First-principles data

When CaPbF4 (space group P4/mmm) is calculated with DFT-LDA, the CaF₂–PbF₂ mixing energy (Fm-3m endmembers as reference) is 20.59 meV/atom.